Computed values

- an SnS-type monolayer of SnGeSeTe (Ge and Se above, Sn and Te below), uniform polarization reversal at fixed lattice: r²SCAN (remark: not checked against measurements; the gap closes away from the polar form, so it's sensitive to the k-mesh) switching barrier Eb 477.91 meV per 4-atom cell
- CH3CO on O-precovered Rh(111) (11.9 O/nm²), 1.01 nm² surface supercell: optB88-vdW//rev-vdW-DF2 (remark: the same calculation in rev-vdW-DF2 missed its lab check on clean surfaces) energy of formation from CH4(g), H2O(g) and H2(g) 2.07 eV, ΔE_ads relative to the clean surface (positive = weaker adsorption) 0.72 eV
- Ti–N bond cleavage in TiF3-NHTi(OH)3 (a cluster model of an oxidized titanium nitride surface) by HF2⁻ in aqueous solution, 3 extra explicit H2O, [etchant] = 1 M, incoming ligand coordinates to the metal first: r2SCAN-D4/SMD//B3LYP-D4 (remark: this method missed its lab check; the change with temperature is unreliable; the metal has fewer neighbors than in many solids, so may react far more easily than its film; the metal may hold too few waters; ωB97M-V's barriers on metals are below measured ones; forms with a further bridge, which can be much lower, were left out) decadic logarithm of the Eyring–Polanyi rate per bond in s⁻¹ at 80 °C with etchant at 1 mol dm⁻³ 7.0
- splitting in aqueous solution, by the F⁻ anion with the NH4⁺ cation, of the Si–N bond in the Si(OH)3-NHSi(OH)3 cluster used to model silicon nitride, 3 additional explicit water molecules, 1 M preassociated etchant, associative pathway: ωB97M-V/C-PCM//B3LYP-D4 (remark: this method missed its lab check; ωB97M-V's Si-N barriers are far below those from measured etch rates) overall free-energy barrier ΔG‡ (25 °C, largest climb from the reactants or any earlier minimum) 31.9 kJ/mol, log10 of the per-bond transition state theory rate in s⁻¹ at 25 °C with 1 M preformed etchant complex 7.2
- a parallel bilayer of CdI2 in AbC BcA stacking, sites lettered from the bottom, anions in capitals: HSE06 on r2SCAN+rVV10 geometries (remark: not checked against measurements) valence band maximum at 0.18 of the way from Γ to M relative to the upper vacuum level -6.907 eV, layer 1 contribution to the VBM (layers counted from the bottom) 50 %, layer 2 contribution to the VBM (layers counted from the bottom) 50 %, CBM energy at the M point referenced to the top-surface vacuum level -3.704 eV, layer-resolved CBM weight (layer 1, numbered bottom to top) 50 %, layer-resolved CBM weight (layer 2, numbered bottom to top) 50 %
- gaseous Cr(CO)5(PF3), name: pentacarbonyl(trifluorophosphine)chromium: ωB97M-V//ωB97X-D3(BJ) contribution of phosphorus 3p atomic orbitals to the molecular orbital holding the excess electron in the relaxed anion 51 %, contribution of fluorine 2p atomic orbitals to the molecular orbital holding the excess electron in the relaxed anion 20 %, contribution of chromium 3d atomic orbitals to the molecular orbital holding the excess electron in the relaxed anion 10 %, contribution of phosphorus 3s atomic orbitals to the molecular orbital holding the excess electron in the relaxed anion 7 %, excess-electron orbital weight outside the occupied free-atom shells (relaxed anion) 4 %, root-mean-square radius of the excess electron's orbital at the optimized anion geometry 1.9 Å
- film of HfO2 on SiO2-covered Si(110), O atom (bonded to 4 Hf at 2.11 to 2.31 Å; 0.2 Å from the defect's centre; 2.9 Å into the amorphous HfO2 from the SiO2/HfO2 interface nearest the channel's upper face) at an O vacancy (charge +2; 2.9 Å into the amorphous HfO2 from the SiO2/HfO2 interface nearest the channel's upper face) in a stack: HSE06 ΔSCF (remark: atoms' shifts narrowly missed their lab check; one small model of the interface; atoms move off their sites; the defect has rebonded away from its first site) O 1s core-level shift (CLS) referenced to the same atom in the defect-free cell 1.04 eV
- reaction iPr-dad* + O* → CH3CH(CH3)NCHCHNC(CH3)CH3* + OH* on Ni(111), iPr-dad: 1,4-diisopropyl-1,4-diazabutadiene: harmonic transition-state theory on optB88-vdW//rev-vdW-DF2 (remark: the same calculation in rev-vdW-DF2 missed its lab check on barriers) log10 of the forward rate constant in site⁻¹ s⁻¹ at 200 °C and unit coverages 3.6, log10 of the forward rate constant in site⁻¹ s⁻¹ at 300 °C and unit coverages 5.3, log10 of the forward rate constant in site⁻¹ s⁻¹ at 400 °C and unit coverages 6.5, 300 °C reverse rate constant per site at unit coverages, log10(k/s⁻¹) 4.4
- an extra Al atom in hydrogenated amorphous carbon (a-C:H) with 36% H, charge 0, mean over cells: r²SCAN (remark: the glass is a bond-switching model; charge or spin leaves the guest in some cells) Bader charge of Al at the transition state of migration 1.00 e, total magnetic moment at the transition state of migration 1 μB, distance between Al and the closest neighboring atom in the activated state of migration 1.77 Å, transition-state strain energy of the glass matrix for migration 2.69 eV
- amorphous multicomponent oxide with In, Ga and Zn cations in a mole ratio of 1:4:1, O atom (bonded to 1 In and 2 Ga; 3.56 Å from the defect) at interstitial H (charge +1; as a hydroxyl; nearest metals Ga at 2.4 Å, Zn at 2.5 Å, Ga at 3.1 Å, Ga at 3.2 Å and Ga at 3.3 Å): r²SCAN (remark: not checked against measurements; a learned potential made the glass; includes a lasting rearrangement of the glass; without the cell's charged background, about 0.2 eV higher per unit of positive charge; with the core hole its sign may differ) initial-state O 1s core-level binding energy shift relative to the O average in the defect-free film -0.01 eV, initial-state oxygen 1s core-electron binding energy minus that of the same atom without the defect 0.12 eV
- Pt2Al3 in P-3m1, trigonal, isolated [2-1-10] nanowire with a diameter of 1.18 nm, made, periodic Al17Pt12 cell of 29 atoms, current parallel to the wire, at 300 K: PBEsol + non-self-consistent spin-orbit coupling on rescaled r2SCAN geometries (remark: not checked against measurements; partly reconstructed from the ideal cut) ballistic Landauer conductance 5.30 G₀, ballistic Landauer conductance per cross-sectional area G/A 0.375 ×10¹⁵ S/m², specific ballistic conductance (G/A) divided by its bulk value 0.785, (σ/τ)/(σ/τ)_bulk at equal constant τ 0.391
- AlN in P6_3mc, hexagonal, interstitial lithium at an a-type threading edge dislocation (TED), Burgers vector 1/3⟨11-20⟩, line along [0001], glide plane (1-100), core structure: 4 ring, one defect per 10.0 Å of line: HSE06 on r2SCAN geometries (remark: the same calculation in r2SCAN missed its lab check in Si; the clean core has a lower form, which was corrected for; the core shifts or is rebuilt, so it depends on the defects' spacing) defect–dislocation interaction energy at defect charge q = +1, with attraction counted as positive 1.53 eV
- dissociation of adsorbed SiH3CH3 into adsorbed CH3 and SiH3 on the Ru/Si-terminated (110) surface of CsCl-structured RuSi bearing 14.4 Si atoms per nm², 0.97 nm² surface supercell: harmonic transition-state theory on RPBE//rev-vdW-DF2 (remark: the reactant is unbound in this method, so this means little) log10 of the forward rate constant in s⁻¹ at 200 °C -11.8, log10 of the forward rate constant in s⁻¹ at 300 °C -7.8, log10 of the forward rate constant in s⁻¹ at 400 °C -4.9
- In3AlAs4 in P-43m, cubic, rhodium substitutional on aluminum (RhAl), ordered phase of the alloy: HSE06 0–0 transition energy for electron capture starting from charge state +1 0.60 eV, reorganisation energy λ for electron capture by a centre of charge +1 0.15 eV, average phonon energy for electron capture in charge state +1 21 meV, HR factor S, lower limit (e⁻ capture, charge state +1) 7.0, classical barrier for nonradiative electron capture in the +1 charge state 0.35 eV, Eem (radiative e⁻ capture, initial charge +1) 0.45 eV
- vacancy-compensated Zn-doped Pca2₁ Hf0.5Zr0.5O2, Zn on 3.12% of cation sites and vacancies on 1.56% of O sites, (111)-oriented film at 0% epitaxial strain, biaxial, one Zr16Hf15ZnO63 special quasirandom structure, uniform switching through the Pbcm phase, oxygen ions passing through the cation planes: r2SCAN+rVV10 (remark: this method missed its lab check; real films switch at far lower fields) intrinsic switching field from the maximum slope of the energy path, forward 15.6 MV/cm, intrinsic coercive field for backward switching, from the steepest slope of the energy path 15.3 MV/cm
- Cl transfer from adsorbed NiCl2 to the Ni/Si-terminated NiSi(010) surface (unit cell with b < a < c) to give NiCl* and Cl*: rev-vdW-DF2 (remark: this method puts whole depositions too far uphill) ΔE_rxn (species adsorbed separately) -0.52 eV